{"compound": "CuNb4Se8", "space_group": "C2/m", "method": "r2SCAN+rVV10", "crystal density [g cm⁻³]": 6.63, "decomposition energy ΔEd (compound minus competing phases) [meV/atom]": 15, "atomization energy per atom [eV atom⁻¹]": 4.97, "electronic density of states at the Fermi level N(EF) [per eV per atom]": 0.47}